First-principles data

We ran rev-vdW-DF2 on cyclo[CH2CH2CH2CH2CH2CH2CH2CH] adsorbed on Si-terminated PtSi(011) (axes b < a < c) and found that its q_ads (Bader) is -0.57 e, its ΔΦ upon adsorption (1 adsorbate per 1.58 nm²) is -0.36 eV and its highest harmonic wavenumber of the adsorbate is 2974 cm⁻¹. We ran r2SCAN+rVV10 on the reaction AlI3* → Al vacancy + AlI3(g) at a top Al atom (originally bonded to 5 F) on amorphous AlF3 (1.39 nm² cell) (remark: not checked against measurements; a state may be metastable; one site of one small amorphous model) and found that its energy to desorb the etch product is 2.54 eV. We ran harmonic transition-state theory on rev-vdW-DF2 on the reaction AlH3(N(CH3)3)* → AlH3* + N(CH3)3* on Al-terminated θ-CuAl2(001) precovered with 8.2 Cl per nm² (1.46 nm² cell) (remark: this method missed its lab check on clean surfaces' barriers; the surface itself rearranges; any barrier to entering the layer is left out; no saddle, and the path may rise further; may be too fast, as any rise to the separated fragments isn't counted) and found that its base-10 logarithm of the reaction probability per incident gas molecule at 300 °C, if not blocked by the layer is 0.0. When MoO2Cl2 adsorbed on a full inhibitor layer of (dimethylamino)trimethylsilane (bound by SiMe3(NMe2) + H* → SiC3H9* + C2H7N; 2.8 per nm²) on amorphous SiO2 with 4.1 OH per nm² (1.45 nm² cell) is calculated with optB88-vdW//r2SCAN+rVV10 (remark: not checked against measurements; one patch of a glass that a learned potential made; the slab has a lower form), the non-dissociative adsorption energy (negative if bound) is -0.57 eV. We ran HSE06 on r2SCAN geometries on the (0001) extrinsic stacking fault in hexagonal SiC [P63mc, #186] (repeated every 53 Å) and found that its computed bandgap narrowing is 0.593 eV, its ΔEv relative to the perfect crystal is 0.072 eV, its conduction band offset relative to the perfect crystal (positive upward) is -0.521 eV and its computed reference band gap, defect-free bulk is 3.160 eV. We ran RPBE//rev-vdW-DF2 on the reaction AlH(CH3)Br* → AlH(CH3)* + Br* on Al-terminated γ-TiAl(110) and found that its activation barrier relative to the adsorbed reactant is 0.16 eV and its transition-state energy relative to the gas-phase reactant is -1.06 eV. When rhombohedral Ni3C (r2SCAN structure) is calculated with HSE06 + Boltzmann transport with a constant mean free path (remark: not checked against measurements), the transverse ordinary magnetoresistance Δρ/ρ0 (three-axis mean, B × mean free path = 100 T·nm) is 1.8 %, the transverse ordinary magnetoresistance Δρ/ρ0 (three-axis mean, B × mean free path = 1000 T·nm) is 44 %, the orbital LMR at B × MFP = 100 T nm (mean of three axes) is 0.86 % and the orbital LMR at B × MFP = 1000 T nm (mean of three axes) is 16 %. When an O atom (bonded to 2 Ga and 1 Zn; 3.01 Å from the defect) at interstitial H (charge -1; as H on metal; nearest metals Zn at 1.7 Å, Zn at 1.8 Å, Ga at 2.5 Å, Zn at 3.1 Å and Ga at 3.3 Å) in non-crystalline Ga-Zn oxide of metal composition Ga:Zn = 1:1 is calculated with r²SCAN (remark: such values missed their lab check; a learned potential made the glass; usually not the lowest form at this charge), the ¹⁷O quadrupole coupling C_Q (eQV_zz/h) is 5.85 MHz and the quadrupolar asymmetry parameter ηQ is 0.29.